Compound & Symmetry & Theory & Incompressibility [GPa] \\
\hline
ZnInPS & R3m & N12 & 70 \\
Cl$_{6}$HgNa$_{2}$Sn & R3, #146 & PET-OMat-S (machine-learned potential) & 24 \\
AuHfNi$_{4}$ & F-43m, #216 & HSE06 hybrid DFT & 203 \\
Au$_{11}$Mn$_{3}$ & C2/m, #12 & SevenNet-l3i5 (machine-learned potential) & 83 \\